First-principles data

Task: estimate the ωB97M-V without VV10//ωB97X-D3(BJ) result for gaseous MnCp(CO)(N2) (name: carbonyl(cyclopentadienyl)(dinitrogen)manganese) (remark: not checked against measurements; a ground state's spin is unsure).
Answer: electronic contribution to the mean static polarizability 17.3 Å3

Q: What does ωB97M-V without VV10//ωB97X-D3(BJ) give for gaseous CoCp(PMe3) (name: (cyclopentadienyl)(trimethylphosphine)cobalt) (remark: not checked against measurements)?
A: The electronic contribution to the mean static polarizability is 22.0 Å3.

Q: What does ωB97M-V without VV10//ωB97X-D3(BJ) give for gaseous AsMe2(OSiMe3) (name: dimethyl(trimethylsiloxy)arsine) (remark: not checked against measurements)?
A: The electronic contribution to the mean static polarizability is 18.4 Å3.

Task: estimate the ωB97M-V without VV10//ωB97X-D3(BJ) result for gaseous ScH(tBu)2 (name: bis(tert-butyl)hydridoscandium) (remark: not checked against measurements).
Answer: electronic contribution to the mean static polarizability 21.8 Å3